Computed values

Compound  Symmetry  System  Functional  Remark  Result
SrInSn4  Immm  (010) surface, 10.5 Å film  DFT-PBEsol  doubtful  DOS near E<sub>F</sub> (about ±0.2 eV) 0.440 states/eV per atom
TiNb2N3  P-6m2  (11-20) surface, 4.4 Å film  DFT-r2SCAN  -  DOS near E<sub>F</sub> (about ±0.2 eV) 0.715 states/eV per atom
Au<sub>6</sub>Sn<sub>2</sub>Bi  No. 15  (001) facet, thickness t = 14.0 Å  DFT-r2SCAN  -  DOS near E<sub>F</sub> (about ±0.2 eV) 0.331 states/eV per atom
MnCoO<sub>4</sub>  No. 12  free-standing 2D crystal, 3 ML  rVV10  doubtful  DOS near E<sub>F</sub> (about ±0.2 eV) 0.446 states/eV per atom; near-E<sub>F</sub> spin polarization 95.75 %; maximum local spin moment 2.496 μ_B